Computed values

Q: What does r²SCAN give for Cu2AgZn (Pmmn)?
A: The unscreened Drude plasma energy is 8.46 eV, the smallest principal Drude plasma energy ħω_p is 7.86 eV, the Q<sub>LSP</sub> (−ε′/ε″) at 633 nm is 3.2, the absorptance averaged over the solar spectrum in the opaque limit is 17 %, the daylight transmittance of a 10 nm film is 41 % and the spectral extent of optical hyperbolicity is 0.00 eV.

Task: estimate the r2SCAN+rVV10 result for CsCuAmS<sub>3</sub> (Cmcm, no. 63).
Answer: average partial charge on cesium by Bader partitioning 0.81 e, average partial charge on copper by Bader partitioning 0.52 e, average partial charge on americium by Bader partitioning 1.75 e and average partial charge on sulfur by Bader partitioning -1.03 e

Task: estimate the r2SCAN+rVV10 result for C9H6N2O2S (P-1).
Answer: mean C Bader volume 9.2 Å^3, mean H Bader volume 5.7 Å^3, mean O Bader volume 18.3 Å^3, mean N Bader volume 14.0 Å^3 and mean S Bader volume 23.3 Å^3

Q: What does HSE06 give for ZnSnP<sub>4</sub>O<sub>12</sub> (C2/c, no. 15)?
A: The calculated direct gap E<sub>g</sub>^dir is 5.36 eV, the bandgap calculated with spin–orbit coupling (SOC) is 5.21 eV and the calculated minimum direct band gap with spin-orbit coupling is 5.29 eV.

Q: What does r2SCAN+rVV10 shifted to the HSE06 gap give for UFeBa3S6 (R-3c, no. 167)?
A: The calculated onset–gap separation (E<sub>onset</sub> − E<sub>gap</sub>) is 0.08 eV, the direct absorption edge (α = 10 μm⁻¹) is 2.85 eV, the α<sub>direct</sub> at λ = 589 nm is 0.00 per μm and the ideal solar conversion efficiency of a 0.5 micron thick PV cell without phonon-assisted absorption is 12.1 %.

Q: What does r2SCAN+rVV10 give for C<sub>12</sub>H<sub>4</sub>CoS<sub>12</sub> (P-1, no. 2)?
A: The net spin moment is 0.00 μ_B/atom.

Q: What does r²SCAN give for Zr<sub>4</sub>Cu<sub>2</sub>C (Fd-3m, no. 227)?
A: The average partial charge on zirconium by Bader partitioning is 1.22 e, the average partial charge on copper by Bader partitioning is -1.35 e and the average partial charge on carbon by Bader partitioning is -2.20 e.

Task: estimate the r²SCAN result for Sr<sub>2</sub>Pt<sub>9</sub>Al<sub>16</sub> (Immm, no. 71).
Answer: worst-axis resistivity scaling figure of merit ρ<sub>0</sub> × λ 43.4 ×10⁻¹⁶ Ω m²

Task: estimate the r2SCAN+rVV10 shifted to the HSE06 gap result for C<sub>11</sub>H<sub>10</sub>AuCl<sub>4</sub>N (P-1, no. 2).
Answer: calculated onset–gap separation (E<sub>onset</sub> − E<sub>gap</sub>) 0.86 eV, direct absorption edge (α = 10 μm⁻¹) 3.29 eV, α<sub>direct</sub> at λ = 589 nm 0.23 per μm and ideal solar conversion efficiency of a 0.5 micron thick PV cell without phonon-assisted absorption 11.0 %

Q: What does r2SCAN shifted to the HSE06 gap give for LaAg(SeO4)2 (P-1)?
A: The refractive index (589 nm, nearly ⊥ ab plane) is 1.80, the refractive index at 589 nm in a direction 17° from the b axis is 1.83 and the n(589 nm) at 20° from the a axis is 1.86.

Task: estimate the r²SCAN result for In2GaSn2 (C2/m).
Answer: worst-axis resistivity scaling figure of merit ρ<sub>0</sub> × λ 9.81 ×10⁻¹⁶ Ω m²

Task: estimate the r²SCAN result for TaMn<sub>4</sub>Ni<sub>15</sub> (P4/mmm, no. 123).
Answer: N(E<sub>F</sub>) 0.46 per eV per atom

Q: What does r²SCAN give for Sc<sub>4</sub>CCl<sub>6</sub> (Pbam, no. 55)?
A: The optical reflectivity R at 450 nm is 14 %, the optical reflectivity R at 550 nm is 27 %, the optical reflectivity R at 633 nm is 25 % and the optical reflectivity R at 650 nm is 23 %.

Task: estimate the r²SCAN result for RhIr<sub>2</sub>Zn<sub>5</sub> (I4/mmm, no. 139).
Answer: compression modulus 194 GPa

Task: estimate the r²SCAN result for Eu<sub>2</sub>CuN<sub>2</sub> (I4/mmm, no. 139).
Answer: net spin moment 2.60 μ_B/atom

Task: estimate the r²SCAN result for La4AgSnO (Cmcm).
Answer: La 5d electron count per atom (filled states) 2.0, occupied La 5d band center relative to the Fermi level -1.73 eV, La 4f electron count per atom (filled states) 0.1, occupied La 4f band center relative to the Fermi level -2.20 eV, Ag 4d electron count per atom (filled states) 9.7 and occupied Ag 4d band center relative to the Fermi level -4.98 eV